Simulation summary

Compound; Symmetry; Method; min. NN distance for Pd [Å]
FePdNi; C2/m; r²SCAN; 2.562
PdSi2; C2/m; r²SCAN; 2.452